First-principles data

[DFT (PBEsol)] Mg₄GeTe₃S₂ (Cm), lattice fixed to that of Mg₄GeSe₃S₂ (remark: without LO-TO splitting): highest zone-center phonon = 355 cm⁻¹
[DFT (r2SCAN)] CaSc₂Cu₃ (P4/mmm) (remark: without LO-TO splitting): highest zone-center phonon = 230 cm⁻¹
[DFT (PBEsol)] Ba₂SrV₂O₈ (R3̄m) (remark: without LO-TO splitting): highest zone-center phonon = 891 cm⁻¹
[optB86b-vdW] Y₂ScInN₄ (P4/mmm) (remark: without LO-TO splitting): highest zone-center phonon = 489 cm⁻¹
[hybrid DFT (HSE06)] NaBiSe₂ (R3̄m) (remark: without LO-TO splitting): highest zone-center phonon = 171 cm⁻¹
[PET-OMat-S (machine-learned potential)] BeCu₂BrCl₃ (Cm), (010)-plane biaxial strain: -0.8% (remark: without LO-TO splitting): highest zone-center phonon = 526 cm⁻¹
[PET-OMat-S+D3(BJ) (machine-learned potential)] Cu2CaGeTe4 (I-42m), -2.4% biaxial strain in the (100) plane (remark: without LO-TO splitting): highest zone-center phonon = 237 cm⁻¹
[PET-MAD-S 1.6 (machine-learned potential)] ZnGa₆SiN₈ (P4̄2m) (remark: without LO-TO splitting): highest zone-center phonon = 801 cm⁻¹
[DFT (PBEsol)] In₃PSb₂ (I4̄m2) (remark: without LO-TO splitting): highest zone-center phonon = 274 cm⁻¹
[DFT (PBEsol)] ReInAl2 (I4/mmm), on the lattice of MnInAl2 (remark: without LO-TO splitting): highest zone-center phonon = 340 cm⁻¹
[DFT (r2SCAN)] LiSc₂TaO₆ (R3), +2.25% biaxial strain parallel to (0001), zero out-of-plane strain (remark: without LO-TO splitting): highest zone-center phonon = 728 cm⁻¹
[DFT (PBEsol)] Ba₂MgF₆ (I4/mmm), (001)-plane biaxial strain: -0.75% (remark: without LO-TO splitting): highest zone-center phonon = 524 cm⁻¹